Relaxed structures from a DFT study of the aqueous cleavage of the Si-O bond of Si(OH)3-OSi(OH)F2 (a cluster model of SiO2) by HF2⁻; 3 further explicit waters

They can include metastable forms and fragments. Learned potentials proposed many of the starting structures.

The reactants' complex (4 F, 11 H, 8 O and 2 Si atoms, charge -1, singlet), relaxed in B3LYP-D4 in a continuum of water:
25
pbc="F F F"
O 2.414 -0.55 -1.364
Si 2.621 0.318 -0.043
F 4.109 0.118 0.515
F 2.58 1.881 -0.393
O 1.593 0.028 1.148
Si 0.233 -0.65 1.774
O 0.393 -0.85 3.386
O -0.031 -2.095 1.088
O -0.995 0.397 1.558
F 0.488 -2.109 -1.425
F -0.477 1.625 -2.286
O -1.389 -0.542 -2.167
O -0.533 2.595 0.196
O -3.047 -0.531 -0.048
H 1.637 -1.215 -1.43
H 0.96 -1.566 3.71
H 0.135 -2.176 0.102
H -0.665 -1.187 -1.902
H -0.807 1.258 1.071
H -2.049 -0.549 -1.419
H -0.897 0.604 -2.231
H -0.479 2.289 -0.743
H 0.348 2.947 0.396
H -2.402 -0.186 0.612
H -3.739 0.145 -0.105

An intermediate (4 F, 11 H, 8 O and 2 Si atoms, charge -1, singlet), relaxed in B3LYP-D4 in a continuum of water:
25
pbc="F F F"
O -2.4 1.713 -0.49
Si -1.343 1.714 0.729
F -2.029 1.067 2.035
F -1.159 3.251 1.16
O 0.027 0.975 0.483
Si 1.417 0.862 -0.548
O 0.694 -0.433 -1.384
O 2.355 0.495 0.805
O 1.196 2.432 -1.086
F 2.825 0.697 -1.565
F -2.466 -2.334 0.164
O -2.042 -0.49 -1.904
O 1.15 -1.317 2.492
O -0.084 -2.42 0.343
H -2.355 0.908 -1.09
H 1.248 -0.781 -2.1
H 3.281 0.303 0.595
H 1.857 2.715 -1.734
H -1.431 -2.378 0.29
H -1.06 -0.506 -1.824
H -2.338 -1.183 -1.28
H 0.541 -0.833 3.071
H 1.605 -0.618 1.96
H 0.222 -1.757 -0.326
H 0.285 -2.083 1.203
